Simulation summary

The reaction RuO4 → RuO3* + O* (with further changes of bonds, opening one of the surface's Si-N bonds) on a-Si3N4 (F: 4.3 nm⁻², NH: 4.3 nm⁻²) (1.16 nm² cell) was studied in r2SCAN+rVV10 (remark: an unconfirmed saddle; one patch of a glass that a learned potential made; the slab has a lower form), where its lower limit on the imaginary-mode wavenumber at the TS equals 37 cm-1. Within r2SCAN+rVV10, the etch step (*O)2(*S)SiF + HF(g) + HF(g) → (*O)(*S)SiF2 + *OH + HF(g) (HF breaking the Si-O back bond, with a second HF as the proton's relay; S in place of one of the site's O neighbours) on OH-terminated α-cristobalite SiO2(101) (4.9 single silanols/nm²) (1.63 nm² cell) is found to have a lower bound on the imaginary-mode wavenumber of the transition state of 328 cm-1. Within r2SCAN+rVV10, the etch step (*Si)3SiF + HF(g) + NH3(g) → (*Si)2SiF2 + *SiH + NH3(g) (HF breaking the Si-Si back bond, with NH3 as the proton's relay) on Si(111) with one H bonded to every outermost Si atom (1.15 nm² cell) (remark: the saddle covers only a later part of the step) is found to have a lower bound on the imaginary-mode wavenumber of the transition state of 1140 cm-1.